DFT results

With HISS, we obtain for a (001)-oriented surface of Mg₂SiO₄ (space group Fddd, No. 70) (13.5 Å film) (remark: doubtful: it includes the strain energy of another functional's geometry) a γ_surf of 1.3 J/m^2.

With DFT-r2SCAN, we obtain for Sn_Ga in GaRh₂LaGe (space group I4mm, No. 107) (1 in 5) a D(E) averaged from about 0.4 eV below to about 0.4 eV above EF of 0.475 states/eV per atom.

With DFT-HSE06, we obtain for Si_C in gamma-MoC (space group P6̄m2, No. 187) (1 in 18) a D(E) averaged from about 0.4 eV below to about 0.4 eV above EF of 0.190 states/eV per atom.

With DFT-PBEsol, we obtain for a (101̄0)-oriented surface of Bi₂RhMg₆ (space group P6̄2m, No. 189) (7.0 Å film) a D(E) averaged from about 0.2 eV below to about 0.2 eV above EF of 0.332 states/eV per atom.